Crystal  Space group  System  Functional  Remark  Result
sodium strontium arsenide (NaSrAs)  P-62m  (10-10) slab, film thickness 6.7 Å  DFT-PBEsol  -  average nearest-neighbour interatomic distance 2.940 angstrom; slab thickness between the outermost nuclei 5.425 angstrom; closest atom–atom distance 2.887 angstrom
InSbSeTe2  R3m  freestanding sheet, thickness of 2 layers  PBE+D3(BJ)  -  average nearest-neighbour interatomic distance 2.902 angstrom; geometric thickness (center to center of the outermost atoms) 16.44 angstrom; avg. interlayer spacing 9.524 angstrom
hexagonal CdSe  -  (10-10) slab, film thickness 18.6 Å  DFT-PBEsol  -  average nearest-neighbour interatomic distance 2.603 angstrom; slab thickness between the outermost nuclei 16.61 angstrom; closest atom–atom distance 2.517 angstrom
α-Ga  -  (100) slab, film thickness 9.1 Å  DFT-PBEsol  -  average nearest-neighbour interatomic distance 2.523 angstrom; slab thickness between the outermost nuclei 6.809 angstrom; closest atom–atom distance 2.480 angstrom
Pd-Au compound PdAu  R-3m  (11-20) slab, film thickness 5.7 Å  DFT-PBE  -  average nearest-neighbour interatomic distance 2.772 angstrom; slab thickness between the outermost nuclei 4.189 angstrom; closest atom–atom distance 2.755 angstrom
SnGe3Te4  Cm  (010) surface, 6.3 Å film  DFT-PBEsol  -  average nearest-neighbour interatomic distance 2.711 angstrom; slab thickness between the outermost nuclei 4.287 angstrom; closest atom–atom distance 2.563 angstrom
InGaSSe  P3m1  sheet, 1 layer  PBE+D3(BJ)  -  average nearest-neighbour interatomic distance 2.512 angstrom; geometric thickness (center to center of the outermost atoms) 5.053 angstrom; a-axis lattice constant 3.797 angstrom
lead cadmium telluride (Pb3CdTe4)  R-3m  (11-20) slab, film thickness 11.2 Å  DFT-PBEsol  -  average nearest-neighbour interatomic distance 2.974 angstrom; slab thickness between the outermost nuclei 9.203 angstrom; closest atom–atom distance 2.769 angstrom
gadolinium nickel silicide (GdNiSi)  P4/nmm  (100) slab, film thickness 4.0 Å  DFT-PBEsol  -  average nearest-neighbour interatomic distance 2.387 angstrom; slab thickness between the outermost nuclei 2.091 angstrom; closest atom–atom distance 2.272 angstrom
chromium selenide (CrSe)  P63/mmc  (11-20) slab, film thickness 3.7 Å  DFT-PBEsol  not the ground state  average nearest-neighbour interatomic distance 2.442 angstrom; slab thickness between the outermost nuclei 2.317 angstrom; closest atom–atom distance 2.442 angstrom
indium beryllium nitride (InBeN)  Cmce  (001) slab, film thickness 10.1 Å  DFT-PBEsol  -  average nearest-neighbour interatomic distance 1.837 angstrom; slab thickness between the outermost nuclei 9.473 angstrom; closest atom–atom distance 1.554 angstrom
Nb-Ta compound NbTa  Cmmm  (100) slab, film thickness 9.8 Å  DFT-PBEsol  -  average nearest-neighbour interatomic distance 2.757 angstrom; slab thickness between the outermost nuclei 7.889 angstrom; closest atom–atom distance 2.711 angstrom